DFT results

Within r2SCAN meta-GGA, Ho5Ge3C in P63/mcm is found to have a wavelength of the dip in R(λ) of 650 nm and a R_min at the reflectivity dip of 40 %.

Cs2BaP2O6 in R-3m was studied in r2SCAN meta-GGA, where its E_f equals -2.61 eV atom⁻¹.

Within HSE06 hybrid DFT, K3TlNp2S6 in C2/m is found to have a calculated energy gap of 1.50 eV.

AuInGa2 in P21/m was studied in r2SCAN meta-GGA, where its Au 5d contribution to N(E_F) in states per eV per Au atom equals 0.081, its In 5s contribution to N(E_F) in states per eV per In atom equals 0.11, its In 5p contribution to N(E_F) in states per eV per In atom equals 0.25, its Ga 4s contribution to N(E_F) in states per eV per Ga atom equals 0.098 and its Ga 4p contribution to N(E_F) in states per eV per Ga atom equals 0.26.

Within r2SCAN meta-GGA, BaAgZn2 in Pmmn is found to have a worst-axis ρ_0λ of 43.7 ×10⁻¹⁶ Ω m².

Within r2SCAN meta-GGA, Rh3IrIn4 in P4/mmm is found to have a real part of the dielectric constant at a wavelength of 633 nm of 0.43 and a dielectric loss factor ε″ at 633 nm wavelength of 15.

Ti2VCo in Fm-3m was studied in r2SCAN meta-GGA, where its net magnetization equals 0.46 μB/atom.

Within r2SCAN meta-GGA, CuAu5 in Amm2 is found to have a free-carrier plasma frequency of 8.16 eV, a √⟨v_F²⟩ of 12.2 ×10⁵ m/s, a ρ_0 × λ of 9.18 ×10⁻¹⁶ Ω m², an ω_p,min of 7.79 eV, a largest intraband plasma frequency of 8.41 eV and a product of resistivity and electron mean free path along the most favourable axis of 8.56 ×10⁻¹⁶ Ω m².